Calculated properties

formula, symmetry, method, result, measured
Cr₄USe₈ (chromium uranium selenide), R3̄m, r²SCAN, site moments (U) 2.15 μB, -
intermetallic FePt₃, P6₃/mmc, r²SCAN, site moments (Fe) 3.56 μB; site moments (Pt) 0.52 μB, FePt3 (Pm-3m): ordered moment = 3.3 μB (for Fe)
Cs2RbCmF6, Fm-3m, r²SCAN, site moments (Cm) 6.34 μB, -
Ti2MnCo3, Cmmm, r²SCAN, site moments (Ti) -0.44 μB; site moments (Mn) 3.48 μB, -
Cm₂CBr₂, P3̄m1, r2SCAN+rVV10, site moments (Cm) 6.60 μB; site moments (C) -0.24 μB, -
Zr5CoZn4, P4/mmm, r²SCAN, site moments (Co) 1.65 μB, -
intermetallic MnIrZn₂, I4/mmm, r²SCAN, site moments (Mn) 3.90 μB; site moments (Ir) 0.32 μB, -
intermetallic TiV₁₄Cr, Cmmm, r²SCAN, site moments (Ti) 0.49 μB; site moments (Cr) -1.93 μB, -
intermetallic Mn₂IrPt₅, Pbam, r²SCAN, site moments (Mn) 3.99 μB, -
KNa₂CrBr₆ (potassium sodium chromium bromide), R3, r2SCAN+U+rVV10, site moments (Cr) 2.92 μB, -
FeMoF₅ (iron molybdenum fluoride), C2/c, r2SCAN+U, site moments (Fe) 3.37 μB; site moments (Mo) -1.73 μB, -
PdPaF₆ (palladium protactinium fluoride), P1̄, r2SCAN+rVV10, site moments (Pd) 0.79 μB; site moments (Pa) 0.03 μB, -
RbAgScBr₆ (rubidium silver scandium bromide), P312, r2SCAN+rVV10, site moments (Ag) 0.29 μB; site moments (Br) 0.09 μB, -
intermetallic Zr₅NbMn₆, Immm, r²SCAN, site moments (Nb) -1.04 μB, -
RbTl2NpF8, I-4m2, r²SCAN, site moments (Np) 1.83 μB, -
Tl₃Cu₂HgF₉ (thallium copper mercury fluoride), P3̄m1, r²SCAN, site moments (Cu) 0.76 μB, -